DFT results

## GaBNSb (P3m1)
PBEsol results
lattice parameter a: 3.446 angstrom
cell length c: 5.833 angstrom
crystallographic density D$_{x}$: 5.986 g cm⁻³
mean distance to the closest neighbouring atom: 1.856 angstrom